First-principles data

When a complex of a substitutional Se impurity and a substitutional Zn impurity in Si-I (total magnetic moment 1 μB for q = +1 and 0 μB for q = 0) is calculated with DD-r²SCAN + one-dimensional multiphonon theory with HSE06 coupling (remark: from an extrapolated curve; such values missed their lab check badly, and real capture can be far faster), the hole capture cross section by direct multiphonon emission at 300 K for the defect in charge state 0 is 1.9e-14 cm².
When an O atom (bonded to 4 In; 3.76 Å from the defect) at interstitial H (charge +1; as a hydroxyl; nearest metals In at 2.4 Å, In at 2.7 Å, In at 2.7 Å, In at 2.8 Å and In at 2.8 Å) in amorphous In2O3 is calculated with r2SCAN (remark: such values missed their lab check; a learned potential made the glass), the nuclear quadrupole coupling constant C_Q of ¹⁷O is 2.15 MHz and the EFG asymmetry parameter η is 0.19.
When the reaction AlH(CH3)2I* + Cu* → Al(CH3)2I* + CuH* on Al/Cu-terminated θ-CuAl2(101) is calculated with harmonic transition-state theory on optB88-vdW//rev-vdW-DF2 (remark: the same calculation in rev-vdW-DF2 missed its lab check on barriers; an adsorbate has partly split; further bonds break past the saddle), the log10(k_rev/s⁻¹) at 300 °C, per site at unit coverages is 11.3.
When N,N′-dimethylacetamidine on RuAl(110) terminated by both Al and Ru (HMe-amd: N,N'-dimethylacetamidine) is calculated with rev-vdW-DF2, the minimum adsorbate–surface N–Al distance is 2.01 Å, the minimum adsorbate–surface N–Ru distance is 2.18 Å, the minimum adsorbate–surface C–Ru distance is 2.13 Å, the length of the longest C-N bond within the adsorbed species is 1.49 Å and the C–C bond distance in the adsorbate is 1.52 Å.
We ran RPBE//rev-vdW-DF2 on CH3CHCH3(ads) → CH3CCH3(ads) + H(ads) on Al-terminated NiAl(100) and found that its forward activation barrier from the adsorbed reactant is 1.34 eV.
When the reaction Mg(OiPr)* + iPrOH(g) → Mg(OiPr)2* + H* (on O) at a top Mg atom (originally bonded to 5 O) on adsorbate-free MgO(100) (1.41 nm² supercell) is calculated with rev-vdW-DF2//r²SCAN+rVV10 (remark: not checked against measurements; a state may be metastable), the reaction energy of the ligand uptake step is -1.51 eV.
We ran r²SCAN+rVV10//rev-vdW-DF2 on the dissociation of adsorbed HCO into adsorbed CH and adsorbed O on the Si-terminated (021) surface of ZrSi2 (c < a < b setting) (remark: not checked against measurements) and found that its ΔE_rxn (species adsorbed separately) is -2.10 eV.
We ran rev-vdW-DF2 with HSE06 band edges on Pb substituting for Al in Ga7AlAs8 (F-43m) (ordered structure, atoms exchanged with the bulk elements) (remark: not checked against measurements) and found that its defect formation energy E^f for a mid-gap Fermi level is 2.10 eV and its defect charge state q (E_F at midgap) is 1 e.
When a struck Sb lattice atom in AlSb (F-43m) (individual trajectory, 144-atom cell, T = 0 K, struck atom bound to 4 Al atoms and given 13.1 eV of kinetic energy, directed about 3° from [100] and 52° from the direction of a bonding partner, Al atom 4.7 Å forward along the recoil axis at a lateral offset of 2.0 Å) is calculated with PBEsol on r²SCAN geometries (remark: not checked against measurements), the maximum potential energy along the trajectory relative to the perfect crystal is 9.30 eV.
When a complex of P substituting for N and a missing N atom in alpha-GaN (total magnetic moment 1 μB for q = 0 and 0 μB for q = -1) is calculated with DD-r²SCAN (remark: such barriers missed their lab check, and real ones can be far lower), the classical thermal barrier for electron capture from the 1D configuration-coordinate model, starting charge state 0 is 0.01 eV, the Marcus electron-capture barrier, q = 0 is 0.01 eV and the Marcus activation energy for hole capture by the defect in charge state -1 is 1.96 eV.
When the band of the O-H stretch of OH bonded to Hf (the 3rd highest in wavenumber of 3 such; one mode per cell) at the reacting site before the step Hf-O-H* + ZnEt2 → Hf-O-ZnEt* + C2H6 (earlier: HfCl4 binds at O-H and loses Cl as HCl, then H2O replaces the grafted group's Cl with OH, releasing HCl (three times)) on hydroxylated α-cristobalite SiO2(101) (single silanols, 4.9 OH/nm²) (1.6 nm² surface cell) is calculated with PBEsol (remark: not checked against measurements), the infrared intensity I_⊥ (per cell, field perpendicular to the surface plane) is 23 km/mol.
We ran PBEsol ΔSCF on r²SCAN+rVV10 geometries on a C atom (in C10H14CuO4; bonded to O and 2 C; one of 4 alike) of the adsorbed product of the step Cu(acac)2 → Cu(acac)* + acac* on pristine Cu(111) (adsorbed at a surface density of 1.14 × 10¹⁴ per cm²) (remark: not checked against measurements; the product may have lower forms) and found that its C 1s BE shift from C with 4 bonded H neighbors in CH4 vapor (WF of the adsorbate-free surface added) is -0.06 eV.